DFT results

- MoCrCN(11-20) (P-3m1, No. 164), film 6.9 angstroms in thickness: r2SCAN (remark: doubtful) magnetic moment per atom 0.31 μB per atom
- intermetallic PdNi5(10-10) (P-3m1, No. 164), film 6.6 angstroms in thickness: vdW-DF2 magnetic moment per atom 0.64 μB per atom